Simulation summary

When La<sub>4</sub>SbAs<sub>2</sub>Te (P2/m) is calculated with hybrid DFT (HSE06), the formation energy is -1.79 eV per atom.

When Ca<sub>2</sub>Sr<sub>2</sub>Sb<sub>2</sub>Te (I4/mmm) is calculated with PET-OMAD-S (machine-learned potential), the formation energy is -0.94 eV per atom.

We ran DFT (r2SCAN) on CrZr<sub>6</sub>As<sub>2</sub> (P-62m) and found that its formation energy is -0.64 eV per atom.

When Rh<sub>3</sub>CaGe<sub>2</sub> (P6/mmm) is calculated with DFT (LDA) (remark: doubtful: it includes the strain energy of another functional's geometry), the formation energy is -0.73 eV per atom.

When La2Zn3Cd5 (C2) is calculated with DFT (PBEsol), the formation energy is -0.24 eV per atom.

When MgGeO<sub>3</sub> (R32) is calculated with hybrid DFT (HSE06), the formation energy is -2.14 eV per atom. Experimentally, MgGeO3 (phase not stated) has a formation enthalpy of -1208.3 kJ/mol, or -2.5046 eV/atom (298 K).

We ran RPA@r2SCAN on Sc<sub>2</sub>H<sub>2</sub>FBr<sub>3</sub> (P3m1) and found that its formation energy is -1.81 eV per atom.

We ran SevenNet-0 (machine-learned potential) on Al<sub>2</sub>Ni<sub>2</sub>La (P4/nmm) and found that its formation energy is -0.58 eV per atom.

When Ba2BiSbO2Te3 (Cm) is calculated with MACE-MPA-0 (machine-learned potential), the formation energy is -1.46 eV per atom.

When SbBPAs (R3m) is calculated with rev-vdW-DF2, the formation energy is -0.01 eV per atom.

When Pb2SnSTeSe (Cmcm, No. 63) is calculated with r2SCAN+rVV10 (remark: doubtful: it includes the strain energy of another functional's geometry), the formation energy is -0.50 eV per atom.

We ran MACE-MPA-0 (machine-learned potential) on Al<sub>2</sub>NiRuCo<sub>4</sub> (Cmmm) and found that its formation energy is -0.20 eV per atom.